Q: What does GGA-PBEsol give for IrFe6W (P4/mmm, no. 123)?
A: The electronic DOS in a window of about ±0.2 eV centered on the Fermi energy is 0.973 states/eV per atom, the spin polarization around the Fermi energy is -10.78 %, the maximum site-projected spin moment is 2.575 Bohr magnetons and the orbital contribution to the magnetic moment of the most magnetic element is 0.069 Bohr magnetons.

Q: What does GGA-PBEsol give for A15 AuV3?
A: The electronic DOS in a window of about ±0.2 eV centered on the Fermi energy is 1.758 states/eV per atom, the Hill shear modulus is 75.73 GPa, the Young's modulus (Voigt–Reuss–Hill average) is 202.9 GPa, the single-crystal elastic constant C11 is 378.9 GPa, the single-crystal elastic constant C12 is 127.6 GPa and the single-crystal elastic constant C44 is 53.28 GPa.